First-principles data

MnRu₆Al₅ (No. 65) was studied in r²SCAN, where its states at the Fermi level equals 0.67 per eV per atom.
Within r²SCAN, Ba₂Pd₆AlAs (No. 166) is found to have a states at the Fermi level of 0.11 per eV per atom.